Calculated properties

Formula	Space group	Theory	Remark	Result
intermetallic UPd₂Ga₂	I4/mmm	DFT (r2SCAN)	doubtful	ω_max(Γ) of the simulation cell 219.9 cm⁻¹
intermetallic AgGa₆Sn	Amm2	MACE-MPA-0 (machine-learned potential)	-	ω_max(Γ) of the simulation cell 136.4 cm⁻¹
sodium silver gold telluride Na₂AgAuTe₂	Amm2	PET-OMat-S (machine-learned potential)	-	ω_max(Γ) of the simulation cell 155.2 cm⁻¹; relative energy E_rel (reference: P6̄m2 ordering) 2.703 meV atom⁻¹
Al₄As₃Sb	I2₁2₁2₁	GFN1-xTB (tight binding)	-	ω_max(Γ) of the simulation cell 403.7 cm⁻¹; relative energy E_rel (reference: P4̄m2 ordering) -6.951 meV atom⁻¹
SrCu₂SiS₄	P4̄2c	PET-OMat-S (machine-learned potential)	-	ω_max(Γ) of the simulation cell 465.3 cm⁻¹; relative energy E_rel (reference: I4̄2m ordering) 122.3 meV atom⁻¹
Li₂HgSnS₂Te₂	Ama2	PET-OMAD-S+D3(BJ) (machine-learned potential)	-	ω_max(Γ) of the simulation cell 411.9 cm⁻¹; relative energy E_rel (reference: Fmm2 ordering) 76.78 meV atom⁻¹
intermetallic Ti₅Mo₃	P4/mmm	PET-OMat-S (machine-learned potential)	-	ω_max(Γ) of the simulation cell 273.0 cm⁻¹
CdGeN2	R-3m	PET-OMat-S (machine-learned potential)	-	ω_max(Γ) of the simulation cell 926.2 cm⁻¹